Computed values

Within rev-vdW-DF2, Pd in place of one Rh atom 1.8 Å below the Rh(100) surface (remark: this method missed its lab check on pure metals) is found to have a substitution energy (Pd taken from solid Pd, Rh returned to solid Rh) of 0.36 eV and a segregation energy (from the like site 3.7 Å deep, negative if this site is favored) of 0.09 eV.
One triplet O2 molecule in GeS2 glass (most stable location in one simulation box, center-to-nearest-atom distance in undisturbed glass: 2.77 Å, shortest contact: O···S 3.29 Å) was studied in r2SCAN on r2SCAN+rVV10 geometries (remark: not checked against measurements; a learned potential made the glass; the search can miss sites where the gas takes an electron or reacts), where its solution energy (from the free gas, negative if bound) equals -0.05 eV.
Within r2SCAN molecular dynamics, a PKA on the W sublattice of WSe2 (2H polytype, 6-fold Se-coordinated, 150-atom supercell at 0 K, r2SCAN+rVV10 lattice constants, recoil ~3° off a bond axis, pointing towards that neighbour, 3° from the nearest bond direction, 131° from the c axis, impact parameter 0.1 Å to the Se atom 2.5 Å ahead) (remark: not checked against measurements; from the kinematics of one head-on collision with a free atom) is found to have a minimum Xe ion energy to give the threshold recoil (for any lasting damage) of 16.9 eV and a minimum electron energy to give the threshold recoil (for any lasting damage) of 779 keV.
Within r2SCAN, an O atom (bonded to 2 Ga and 1 Zn; 3.86 Å from the defect) at an O vacancy holding one H (charge -1; as H on metal; the missing O was bonded to 2 Ga and 1 Zn; nearest metals Zn at 1.7 Å, Ga at 1.9 Å, Zn at 2.5 Å, Zn at 3.0 Å and Ga at 3.1 Å) in amorphous Ga-Zn oxide (Ga:Zn = 1:1) (remark: not checked against measurements; a learned potential made the glass; metals trap two of the electrons; includes a lasting rearrangement of the glass; without the cell's charged background, about 0.2 eV higher per unit of positive charge; with the core hole its sign may differ) is found to have an initial-state O 1s binding-energy shift (relative to its element's mean in the defect-free film) of 0.03 eV and an initial-state O 1s binding-energy shift (relative to the same atom without the defect) of 0.19 eV.